{"formula": "amorphous indium gallium zinc oxide with an atomic ratio of In:Ga:Zn = 1:4:1", "case": "O atom (neighbours Ga at 1.87 Å (which has 4 O), Ga at 1.94 Å (4 O), Ga at 2.07 Å (5 O), In at 2.43 Å (6 O); 3.42 Å from the defect) at an O vacancy holding one H (charge +1; as H on metal; the missing O was bonded to 1 In, 1 Ga and 2 Zn; nearest metals Zn at 1.9 Å, Zn at 1.9 Å, In at 2.2 Å, Ga at 2.5 Å and Ga at 3.6 Å)", "xc": "DFT-r2SCAN", "remark": "such values missed their lab check; a learned potential made the glass", "¹⁷O C_Q [MHz]": 2.42, "EFG asymmetry parameter η": 0.72}
{"formula": "Si4O5N2 glass", "case": "reaction Si-N + H2 → Si-H + H-N of one molecule with one Si-N bond, single bond of length 1.8 Å chosen for a low saddle-point energy, nearest neighbours 3 N and 1 O for the attacked Si and 3 Si for the leaving N, angles to the bond at the latter 88° and 129°", "xc": "r²SCAN+rVV10", "remark": "not checked against measurements; a learned potential made the glass", "energy of the pre-reaction complex relative to the gas-phase molecule and the bare glass [eV]": -0.13}
{"formula": "wurtzite Al0.67Sc0.33N(0001) film sandwiched between Ti-terminated TiN(111) electrodes under short-circuit conditions", "case": "8 cation planes thick, ordered alloy with zigzag chains of the rarer cation, rock-salt TiN strained to fit the film, abrupt single-domain model, with 1 N removed and 1 O added for each outermost cation at its top interface, polarized toward the top interface, planes counted from the interface that the polarization points away from", "xc": "r²SCAN+rVV10", "remark": "not checked against measurements; the electrode is strained by up to 5.6%", "N(E_F) in cation plane 7 [per eV per cation]": 0.0042, "N(E_F) in cation plane 8 [per eV per cation]": 0.10}
{"formula": "reaction Ir(cod)(Cp)* + H* → Ir(cod)* + CpH* on Ir(211) precovered with 5.5 H per nm²", "case": "1.82 nm² cell, cod: 1,5-cyclooctadiene", "xc": "rev-vdW-DF2", "remark": "this method missed its lab check on clean surfaces' barriers; an adsorbate's ring lies on the surface, and has nearly left its metal; the barrier may be far too high, as the path may not begin at the reactant's lowest pose; the path may rise further; the barrier may be too low, as DFT didn't follow the whole path; only an estimate, as no saddle converged", "E_TS − E_IS, with the reactants adsorbed separately as the initial state [eV]": 1.59}